DFT results

Formula, Space group, System, Theory, Remark, Result
Cd₄ZnO₅, #160, "(11-20) facet, slab thickness = 3.5 Å", PBEsol, -, ⟨d_NN⟩ 2.017 Å; distance between the top and bottom atomic planes of the slab 1.979 Å; shortest interatomic distance 1.807 Å
Co₂NiGa₃, #123, "(1 1 0) facet, slab thickness = 5.9 Å", r2SCAN, -, ⟨d_NN⟩ 2.437 Å; distance between the top and bottom atomic planes of the slab 4.217 Å; shortest interatomic distance 2.392 Å
CaBe2Ge2-type CeNi₂As₂, -, "(1 0 0) facet, slab thickness = 6.3 Å", r2SCAN, -, ⟨d_NN⟩ 2.450 Å; distance between the top and bottom atomic planes of the slab 4.799 Å; shortest interatomic distance 2.273 Å
Al₄GaP₃As₂, #8, "(0 1 0) facet, slab thickness = 3.9 Å", HSE06, -, ⟨d_NN⟩ 2.313 Å; distance between the top and bottom atomic planes of the slab 2.589 Å; shortest interatomic distance 2.283 Å
BaAu2P4, Fddd, "(100) surface, 4.9 Å film", PBEsol, -, ⟨d_NN⟩ 2.382 Å; distance between the top and bottom atomic planes of the slab 3.372 Å; shortest interatomic distance 2.157 Å
LaScNi₂Ga₂, #164, "(10-10) facet, slab thickness = 11.0 Å", r2SCAN, -, ⟨d_NN⟩ 2.568 Å; distance between the top and bottom atomic planes of the slab 9.869 Å; shortest interatomic distance 2.324 Å
BaIrO₅, #2, "(0 0 1) facet, slab thickness = 13.2 Å", r2SCAN, -, ⟨d_NN⟩ 1.954 Å; distance between the top and bottom atomic planes of the slab 11.55 Å; shortest interatomic distance 1.792 Å
ScAuCuGa, #216, "(1 1 0) facet, slab thickness = 6.7 Å", r2SCAN, -, ⟨d_NN⟩ 2.665 Å; distance between the top and bottom atomic planes of the slab 4.735 Å; shortest interatomic distance 2.599 Å
PdPb₂, #140, "(1 0 0) facet, slab thickness = 17.2 Å", r2SCAN, -, ⟨d_NN⟩ 2.879 Å; distance between the top and bottom atomic planes of the slab 16.11 Å; shortest interatomic distance 2.788 Å
TiTaSn, #139, "(0 0 1) facet, slab thickness = 14.6 Å", r2SCAN, -, ⟨d_NN⟩ 2.819 Å; distance between the top and bottom atomic planes of the slab 11.92 Å; shortest interatomic distance 2.818 Å
TiSnS₄, #14, "(0 0 1) facet, slab thickness = 12.2 Å", r2SCAN, -, ⟨d_NN⟩ 2.352 Å; distance between the top and bottom atomic planes of the slab 12.19 Å; shortest interatomic distance 2.059 Å
16H polytype of CdI2, P63mc, "sheet, 1 layer", HSE06+D3, -, ⟨d_NN⟩ 3.005 Å; thickness between the outermost atoms 3.429 Å; lattice constant a 4.274 Å
Ag₂GeO₃, #36, "(1 0 0) facet, slab thickness = 14.5 Å", r2SCAN, -, ⟨d_NN⟩ 1.907 Å; distance between the top and bottom atomic planes of the slab 12.84 Å; shortest interatomic distance 1.736 Å
Ti2Fe3Pt4, C2/m, "(001) surface, 23.0 Å film", PBEsol, -, ⟨d_NN⟩ 2.628 Å; distance between the top and bottom atomic planes of the slab 21.84 Å; shortest interatomic distance 2.539 Å
In₃AlP₄, #166, "(11-20) facet, slab thickness = 5.7 Å", r2SCAN, -, ⟨d_NN⟩ 2.597 Å; distance between the top and bottom atomic planes of the slab 3.855 Å; shortest interatomic distance 2.411 Å
WMo2Ge6, Immm, "(010) surface, 4.1 Å film", r2SCAN, -, ⟨d_NN⟩ 2.613 Å; distance between the top and bottom atomic planes of the slab 2.586 Å; shortest interatomic distance 2.570 Å
ScNbGe, -, "(001) film, about 7 Å thick (on the ordered crystal's own axes), with Sb for the outermost Sc", PBEsol, -, ⟨d_NN⟩ 2.753 Å; thickness between the outermost atoms 4.766 Å; distance from a substituent to the closest unsubstituted atom of the slab 2.760 Å
Au₆Cu₅In, #10, "(0 0 1) facet, slab thickness = 13.3 Å", r2SCAN, -, ⟨d_NN⟩ 2.666 Å; distance between the top and bottom atomic planes of the slab 11.29 Å; shortest interatomic distance 2.637 Å
Li₂Cu₂TiS₄, #121, "(0 0 1) facet, slab thickness = 5.6 Å", r2SCAN, -, ⟨d_NN⟩ 2.244 Å; distance between the top and bottom atomic planes of the slab 4.134 Å; shortest interatomic distance 2.209 Å
LaYNiCu, #38, "(0 1 0) facet, slab thickness = 7.5 Å", r2SCAN, -, ⟨d_NN⟩ 2.684 Å; distance between the top and bottom atomic planes of the slab 5.751 Å; shortest interatomic distance 2.527 Å
Ta₄CoSi, #97, "(1 0 0) facet, slab thickness = 12.2 Å", r2SCAN, -, ⟨d_NN⟩ 2.541 Å; distance between the top and bottom atomic planes of the slab 10.74 Å; shortest interatomic distance 2.444 Å
FeCr₂Se₄, #12, "(0 1 0) facet, slab thickness = 9.0 Å", r2SCAN, -, ⟨d_NN⟩ 2.443 Å; distance between the top and bottom atomic planes of the slab 7.709 Å; shortest interatomic distance 2.403 Å
Co₃CuAl₄, #10, "(1 1 0) facet, slab thickness = 4.6 Å", r2SCAN, -, ⟨d_NN⟩ 2.348 Å; distance between the top and bottom atomic planes of the slab 2.711 Å; shortest interatomic distance 2.312 Å
CaAg₂GeSi, #107, "(1 0 0) facet, slab thickness = 6.4 Å", PBEsol, -, ⟨d_NN⟩ 2.579 Å; distance between the top and bottom atomic planes of the slab 4.860 Å; shortest interatomic distance 2.343 Å
La8Ag2Al, C2/m, "(110) surface, 9.8 Å film", r2SCAN, -, ⟨d_NN⟩ 3.096 Å; distance between the top and bottom atomic planes of the slab 9.409 Å; shortest interatomic distance 3.027 Å
RbHoS2, R-3m, "(11-20) surface, 6.0 Å film", PBEsol, not the ground state, ⟨d_NN⟩ 2.780 Å; distance between the top and bottom atomic planes of the slab 4.582 Å; shortest interatomic distance 2.567 Å
SrGe, -, "(001) film, about 10 Å thick, with Ca for the outermost Sr", PBEsol, -, ⟨d_NN⟩ 2.880 Å; thickness between the outermost atoms 8.410 Å; distance from a substituent to the closest unsubstituted atom of the slab 3.183 Å
Y3Co2Ni, P4/mmm, "(110) surface, 9.4 Å film", r2SCAN, -, ⟨d_NN⟩ 2.791 Å; distance between the top and bottom atomic planes of the slab 7.292 Å; shortest interatomic distance 2.714 Å
TiIr5, Cmmm, "(100) surface, 7.6 Å film", r2SCAN, -, ⟨d_NN⟩ 2.618 Å; distance between the top and bottom atomic planes of the slab 5.707 Å; shortest interatomic distance 2.602 Å
ScGaN₂, #166, "(10-10) facet, slab thickness = 4.5 Å", HSE06, -, ⟨d_NN⟩ 1.922 Å; distance between the top and bottom atomic planes of the slab 4.399 Å; shortest interatomic distance 1.744 Å
In₄GaTe₅, #71, "(0 1 0) facet, slab thickness = 12.3 Å", r2SCAN, -, ⟨d_NN⟩ 2.999 Å; distance between the top and bottom atomic planes of the slab 9.999 Å; shortest interatomic distance 2.843 Å
FePtCu, Imm2, "(100) surface, 5.4 Å film", PBEsol, -, ⟨d_NN⟩ 2.498 Å; distance between the top and bottom atomic planes of the slab 3.904 Å; shortest interatomic distance 2.454 Å